First-principles data

crystal	symmetry	system	method	remark	formation enthalpy [eV]
indium antimonide InSb	-	V_{In}⁰ center, 32-atom cell, Sb-rich	PET-OMat-S (machine-learned potential)	-	1.92
antifluorite Li2Se	-	V_{Se}⁰ center, 48-atom cell, Se-rich	PBE	-	4.51
CSi11	Cm	O_{i}⁰ center, 36-atom cell, Si-rich	r2SCAN	-	-3.03
Ge2Sb4SeTe7	P1	Se_{Ge}⁰ center (site 2 of 2), 28-atom cell, from the pure elements	MACE-MPA-0 (machine-learned potential)	doubtful: it includes the strain energy of another functional's geometry	0.85
SnSi4	Cm	neutral Sn vacancy (site 1 of 2), 30-atom cell, Si-rich	LDA	doubtful: it includes the strain energy of another functional's geometry	3.56
In2SSe	P-3m1	V_{S}⁰ center, 32-atom cell, from the pure elements	PBE+D3(BJ)	-	2.56
Co	Fm-3m	N_{i}⁰ center, 27-atom cell, from the pure elements	PET-OMat-S (machine-learned potential)	-	0.28
lacunar spinel GaSe8Ta4	-	Ga_{Se}⁰ center (3-fold site), 26-atom cell, from the pure elements	PBE	doubtful: it includes the strain energy of another functional's geometry	2.68
tin platinum selenide SnPtSe4	-	V_{Sn}⁰ center in a sheet, under -2% of biaxial strain in its plane, 36-atom cell, from the pure elements	MACE-MPA-0 (machine-learned potential)	-	2.71
GeSi5N8	Pm	neutral H interstitial, 28-atom cell, from the pure elements	MACE-MPA-0 (machine-learned potential)	-	0.13
Na2AuSn	F-43m	neutral Au vacancy, 32-atom cell, from the pure elements	SevenNet-0 (machine-learned potential)	-	1.28
magnesium zinc oxide Mg3ZnO4	Pm-3m	V_{O}⁰ center (next to 6 Mg), 32-atom cell, from the pure elements	PBEsol	-	6.76
Ge4N8SiSn	P1	Si_{Ge}⁰ center (site 3 of 4), 28-atom cell, from the pure elements	RPBE	doubtful: it includes the strain energy of another functional's geometry	-2.57
Fe-Pt-Ni compound FePtNi6	P4/mmm	V_{Ni}⁰ center (next to 4 Fe and 8 Ni), 32-atom cell, from the pure elements	TPSS	doubtful: it includes the strain energy of another functional's geometry	2.11
Al3AsSb2	P-4m2	V_{Sb}⁰ center (site 1 of 3), 24-atom cell, from the pure elements	PBE	-	3.13
copper zinc tin sulfide Cu2ZnSnS4	I-4	Sn_{S}⁰ center, 32-atom cell, from the pure elements	PBE	-	2.21